Computed values

formula & space group & method & volume [Å³ per atom] \\
\hline
Mo$_3$Ti$_3$C$_4$N$_2$ & P4mm & PET-OMAD-S (machine-learned potential) & 9.9 \\
Co4As4SeS3 & R3 & PET-OMat-S (machine-learned potential) & 14.9 \\